r2SCAN meta-GGA predicts that an O atom (bonded to 3 Ga; 3.69 Å from the defect) at an O vacancy holding one H (charge +1; as H on metal; the missing O was bonded to 2 Ga and 1 Zn; nearest metals Ga at 1.7 Å, Ga at 2.2 Å, Zn at 2.7 Å, Ga at 2.9 Å and Ga at 3.5 Å) in non-crystalline In–Ga–Zn oxide with [In]:[Ga]:[Zn] = 1:4:1 (remark: such values missed their lab check; a learned potential made the glass) has a ¹⁷O NMR quadrupolar coupling parameter C_Q of 5.49 MHz and a ηQ of 0.17.
r2SCAN meta-GGA predicts that Hf0.5Zr0.5O2 in the polar orthorhombic Pca2_1 structure with Al replacing 6.25% and Ti replacing 3.12% of the cations, charge-balanced by vacancies on 1.56% of the O sites (stress-free, Zr15Hf14Al2TiO63 SQS supercell, one configuration) (remark: not checked against measurements; uncertain, as one strain is very soft) has a bulk modulus (Voigt–Reuss–Hill average) of 186 GPa and a polycrystalline shear modulus in the Hill approximation of 84 GPa.
HSE06 on r2SCAN geometries predicts that a-SiOₓ with x = 1.75 and one extra Rh atom (charge state q = 0, arithmetic mean over cells) (remark: not checked against measurements; the glass is a bond-switching model) has an Em (10 Å, from lowest-energy site) of 1.87 eV.
HSE06 hybrid DFT gives Si at a substitutional site adjacent to S at a substitutional site in germanium (at the measured lattice, charge +1, spin 1/2, about Cs symmetry, nucleus: Ge with 4 Ge at 2.44 to 2.45 Å, 6.09 Å from the atom with the most spin, mean of 2 alike) (remark: the isotropic part lacks core polarization) a smallest-magnitude principal value of the ⁷³Ge hyperfine tensor of -10.4 MHz, a ⁷³Ge principal hyperfine coupling constant of intermediate magnitude of -10.6 MHz and a principal component of A(⁷³Ge) with the largest absolute value of -13.9 MHz.
RPBE//rev-vdW-DF2 gives the reaction Mo(acac)3* → Mo(acac)2* + acac* on Mo(110) precovered with 24.0 B per nm² (1.75 nm² cell, acac: acetylacetonate) (remark: the search may have missed a lower arrangement of the layer; DFT didn't follow the whole path; the reactant is unbound in this method, so this means little) an ETS − EIS, with the adsorbed reactant as initial state of 0.45 eV.
rev-vdW-DF2 gives Sb substituting for one Si atom in the top layer of Si/Ti-terminated TiSi(210) (lattice parameters b < c < a) a Δz of Sb from the topmost clean-surface atoms (positive outward) of 0.44 Å, an off-centre displacement of the antimony atom of 0.45 Å, a distance between Sb and the closest Si atom of 2.67 Å, a distance between Sb and the closest Ti atom of 2.72 Å, a Bader charge of the antimony atom of -0.91 e and a maximum displacement of the host atoms of 0.11 Å.
rev-vdW-DF2 predicts that the reaction Rh(C2H4)2(acac)* → Rh(C2H4)2* + acac* on Rh(111) precovered with 5.1 C2H5 per nm² (1.57 nm² cell, acac: acetylacetonate) (remark: this method missed its lab check on clean surfaces' barriers; DFT didn't follow the whole path; it binds differently on the clean surface) has a difference in gas-referenced transition-state energy between the covered and clean surfaces (covered − clean) of 4.02 eV.
r2SCAN meta-GGA predicts that CdTe (space group F-43m) (in hydrostatic tension) (remark: past the first instability in r2SCAN) has a shortest Cd–Te bond length at peak stress among bonds present in the unstrained crystal of 3.24 Å and a max. Cd-Te interatomic distance at max. stress (zero-strain neighbor list) of 3.24 Å.
r2SCAN meta-GGA gives an O atom (bonded to 1 In and 2 Ga at 1.83 to 2.11 Å) in non-crystalline In–Ga–Zn oxide with [In]:[Ga]:[Zn] = 3:1:1 (defect-free, melt-quenched sample 5) (remark: such values missed their lab check; a learned potential made the glass) a ¹⁷O NMR quadrupolar coupling parameter C_Q of 4.76 MHz and a ηQ of 0.82.
ωB97X-D3(BJ) predicts that the gas-phase ligand exchange Rh(hfac)(CO)2 + Si2H6 → RhH(CO)2 + CF3C(O)CHC(CF3)OSiH2SiH3 (hfac: hexafluoroacetylacetonate) has a first reactant's reacting Rh–O bond length of 2.05 Å, a Rh-O Mayer BO (reacting bond, reactant 1) of 0.74, a Rh Hirshfeld charge (first reactant) of 0.25 e, a d(Si–H) of the reacting bond in the second reactant of 1.49 Å, a MBO(Si–H) for the reacting bond in the second reactant of 0.95 and a second reactant's Hirshfeld charge on the reaction-site silicon atom of 0.2 e.
DD-r2SCAN gives the Mo interstitial in gallium monoarsenide (minimum-energy configuration at every charge state) a triply degenerate eigenvalue of the elastic dipole tensor (q = 0, > 0 for dilatation of the crystal) of 3.5 eV.
rev-vdW-DF2 gives N2H4 on the Ru(0001) surface at a trimethylenemethane precoverage of 2.0 nm⁻² (1.02 nm² cell, tmm: trimethylenemethane) (remark: this method missed its lab check on clean surfaces) an energy of adsorption (negative = exothermic) of -1.33 eV and a change in E_ads with respect to the pristine surface (positive = less strongly bound) of 0.41 eV.
LAK on r2SCAN geometries predicts that an O atom (bonded to 1 In and 2 Ga; 2.01 Å from the defect) at an O vacancy holding two H (charge 0; as two H on metals; the missing O was bonded to 3 Ga; nearest metals Ga at 1.6 Å, Ga at 2.1 Å, Ga at 2.4 Å, In at 3.3 Å and Ga at 3.4 Å) in amorphous In-Ga mixed oxide with a molar In-to-Ga ratio of 1:1 (remark: such values missed their lab check; a learned potential made the glass; includes a lasting rearrangement of the glass) has a ¹⁷O NMR quadrupolar coupling parameter C_Q of 5.47 MHz.
r2SCAN+rVV10 gives the Wulff shape of monoclinic (P21/c) Hf0.5Zr0.5O2 (with water at a chemical potential of -1.5 eV from a free molecule's energy at 0 K, built from the faces (-101), (-111), (001), (010), (011), (100), (101), (110), (111)) (remark: not checked against measurements) a (101) facet area fraction of 3 %.
ωB97M-V//r2SCAN+rVV10 gives the etch reaction CuCl(s) + HI(g) → CuI(g) + HCl(g) of CuCl bulk phase (space group F-43m) (remark: only r2SCAN+rVV10 has a lab check's verdict) an overall reaction energy, normalised to the number of atoms removed of 1.89 eV.
HSE06 hybrid DFT predicts that Al on Zn's site next to N on O's site in wurtzite ZnO (space group P63mc) (in its lowest form at each charge) (remark: the pair may not be bound; not checked against measurements) has a lowest principal value of the elastic dipole tensor for q = +1, EF = E_VBM (positive = expansive) of -3.5 eV, a middle of the three eigenvalues of the elastic dipole P, charge state q = +1, Fermi level pinned at the VBM, P > 0 for expansion of 0.8 eV and a highest principal component of the elastic dipole tensor, P_max (charge state +1, Fermi level at the valence band maximum, positive for expansion of the host) of 1.1 eV.
binary-encounter-Bethe (BEB) theory on G0W0 levels//ωB97X-D3(BJ) gives gaseous CrO(OH) (name: hydroxooxochromium) (remark: not checked against measurements) a Maxwellian EII rate coefficient at kT_e = 2 eV of 1.7e-16 m³/s, a Maxwellian EII rate coefficient at kT_e = 3 eV of 1.4e-15 m³/s, a Maxwellian EII rate coefficient at kT_e = 5 eV of 9.1e-15 m³/s and a Maxwellian EII rate coefficient at kT_e = 10 eV of 4.7e-14 m³/s.
harmonic transition-state theory on optB88-vdW//rev-vdW-DF2 predicts that CH2NH2* → CH2NH* + H* on Pt(111) (remark: the same calculation in rev-vdW-DF2 missed its lab check on barriers) has a decadic logarithm of the forward rate coefficient in s⁻¹ at 200 °C of 1.2, a decadic logarithm of the forward rate coefficient in s⁻¹ at 300 °C of 3.3, a decadic logarithm of the forward rate coefficient in s⁻¹ at 400 °C of 4.8 and a log10 of the reverse rate constant in s⁻¹ at 300 °C, per site at unit coverages of 6.2.
BEEF-vdW on rev-vdW-DF2 geometries gives an ordered monolayer of the carboxylic acid C5H10O2 (R-COOH → RCOO* + ½ H2, R = butyl) on clean β-Mo2N(001) slab (5.54 molecules/nm², 1 per cell) (remark: not checked against measurements; r2SCAN+rVV10's magnetism here may be an artefact) a WF of the uncoated surface of 4.06 eV.
r2SCAN+rVV10 gives the reaction La-O + CH3OH → La-OCH3 + H-O of one molecule with one La-O bond in amorphous La2Si2O7 (at one 2.36 Å bond picked for a low transition state, with the attacked La bonded to 6 O, and the leaving O to 1 Si and 2 La at angles of 101° and 165° to the bond) (remark: barely checked against measurements; a learned potential made the glass; other bonds change too; probably about 0.2 eV too low, to judge by coupled cluster on molecules; the search is unsure in glasses with a metal) a transition-state energy relative to the gas-phase molecule and pristine glass of -0.60 eV and a ΔE‡ relative to the molecule's lowest minimum beside the bond of 0.43 eV.
rev-vdW-DF2 gives an ordered monolayer of the carboxylic acid C13H10O2 (R-COOH → RCOO* + ½ H2, R = biphenyl-4-yl) on bare Co(0001) (4.76 molecules per nm², 2 per cell) (remark: this kind of calculation missed its lab check; such tilts were far too large) a mean tilt angle θ of the tails relative to the surface normal of 2 deg.
HSE06 hybrid DFT predicts that the Ag interstitial in α-aluminium trifluoride has a nearest-neighbor Ag-F distance (charge state +2) of 2.03 Å and a nearest-neighbor Ag-F distance (charge state +1) of 2.24 Å.
r2SCAN meta-GGA gives polar orthorhombic (Pca21) Hf0.5Zr0.5O2 with Sr on 6.25% of the cation sites and W on 6.25% of the cation sites (stress-free, one quasi-random Hf14Zr14Sr2W2O64 cell, single domain, axis 1 the long one and 3 along the polarization as counted from fluorite) (remark: not checked against measurements) a d33 of -2.5 pm/V, a d31 of -9.2 pm/V, a d32 of -2.0 pm/V, a d15 of -5.7 pm/V, a d24 of 8.1 pm/V and a substrate-clamped piezoelectric response d33,f along c of -5.21 pm/V.
ωB97M-V/C-PCM//B3LYP-D4 gives the aqueous cleavage of the Si-Si bond of SiH2-Si on an edge of a ten-atom cage cut from silicon and capped with H, as on a (100) face (a cluster model of silicon) by water (helped by NH3) (3 further explicit waters, etchant at 1 mol/L, direct path with no adduct) (remark: this method missed its lab check; the change with temperature is unreliable) a log10 of the pseudo-first-order Eyring rate constant per bond in s⁻¹ at 80 °C and 1 mol/L etchant of -0.4.
r2SCAN meta-GGA gives an In atom (bonded to 6 O; 3.84 Å from the defect) at an O vacancy holding one H (charge +1; as H on metal; the missing O was bonded to 1 Ga and 3 Zn; nearest metals Ga at 1.8 Å, Zn at 2.1 Å, Zn at 2.4 Å, Zn at 2.5 Å and In at 3.2 Å) in non-crystalline In–Ga–Zn oxide with [In]:[Ga]:[Zn] = 3:2:1 (remark: such values missed their lab check, which had only other elements; a learned potential made the glass) a ¹¹⁵In C_Q of 260 MHz and a ηQ of 0.85.
r2SCAN+rVV10 predicts that ferroelectric orthorhombic (Pca2_1) Hf0.5Zr0.5O2(111) sandwiched between short-circuited Pt(111) electrodes (6 cation planes thick, ordered alloy, fcc Pt strained to fit the film, abrupt single-domain model, polarization counted from cubic fluorite, with Ta in place of all the outermost cations and 1/2 O added for each outermost cation at its top interface, polarized toward the top interface, at the interface that the polarization points toward) (remark: not checked against measurements; an electrode reconstructed; the film reconstructed here) has an area-normalised count of contacts from film oxygen to electrode platinum of 6.6 per nm², a minimum distance between O in the film and Pt in the electrode of 2.27 Å, an average O(film)–Pt(electrode) contact distance of 2.34 Å, an area-normalised count of contacts from film tantalum to electrode platinum of 13.3 per nm², a minimum distance between Ta in the film and Pt in the electrode of 2.52 Å and an average Ta(film)–Pt(electrode) contact distance of 3.15 Å.
r2SCAN + harmonic transition-state theory gives O_i migration in hexagonal vanadium aluminium carbide (space group P63/mmc) (easiest diffusion direction, lying in (001)) (remark: not checked against measurements; one saddle of the network is mostly a move of host atoms, with an assumed prefactor) a log10 of the diffusion coefficient in m²/s at 100 °C of -34.9, a log10 of the diffusion coefficient in m²/s at 400 °C of -22.0, a log10 of the diffusion coefficient in m²/s at 800 °C of -16.0, an apparent activation energy of the diffusion coefficient at 400 °C of 2.14 eV and a base-10 logarithm of the Arrhenius prefactor for diffusion in m²/s at 400 °C of -6.0.
r2SCAN+rVV10 predicts that a supported Co2 cluster on SiO2(101) in the α-cristobalite phase (NH2 density 4.9 nm⁻²) (most stable cluster geometry obtained, surface reaction not included) (remark: this method missed its lab check; rests on an intact structure that is metastable against reacting with the surface; the surface is metastable, as it has a lower form; the reference is hcp Co, though this method puts fcc lower) has a formation energy per metal atom (reference: bulk metal) of 3.00 eV.
PBEsol on r2SCAN+rVV10 geometries gives an MFM capacitor at V = 0 (film: Pca21 Hf0.5Zr0.5O2 (001), both electrodes: W (110)) (thickness 8 cation planes, ordered alloy, bcc W electrodes strained onto the film, abrupt single-domain, P with respect to cubic fluorite, top interface with its first electrode layer replaced by Pt, P directed toward the top) (remark: not checked against measurements; an electrode reconstructed) an n-type barrier-height shift at the top interface compared with the unmodified one of 1.05 eV.
TASK predicts that N_O near the SiO2/Al0.25Ga0.75N polar-face interfaces (1.2 Å from the N-face Al0.25Ga0.75N (000-1) interface (interface 2) into the amorphous SiO2, bonded to 2 Si) (remark: one site in one model; shallow levels aren't counted; includes a wider rearrangement of the stack) has a stable defect charge at EF − EV = 0, with EV that of Al0.25Ga0.75N of 2 e and a thermodynamically stable charge state at EF = E_CBM in Al0.25Ga0.75N of -1 e.
RPBE on r2SCAN geometries predicts that a Rh-for-N substitution in trigonal tantalum heminitride (space group P-31m) (lowest-energy inequivalent site, rich limits bounded by the elemental phases or spontaneous vacancy formation, competing compounds not considered) (remark: not checked against measurements) has a dissolution energy of Rh from bulk Rh (Ta-rich) of 3.67 eV and a dissolution energy of Rh from bulk Rh (N-rich) of 6.02 eV.
DD-PBE0 on HSE06 geometries gives a Hf-for-Al substitution adjacent to a C-for-N substitution in aluminium nitride (charge +1, spin 1/2, about C3v symmetry, nucleus: Hf with 3 N at 2.02 to 2.03 Å and 1 C at 2.09 Å, part of the defect, 2.09 Å from the atom with the most spin) (remark: the isotropic part lacks core polarization) a ¹⁷⁷Hf isotropic hyperfine parameter a_iso of 366 MHz and a dipolar ¹⁷⁷Hf hyperfine coupling constant T (A∥ = a_iso + 2T) of 23.0 MHz.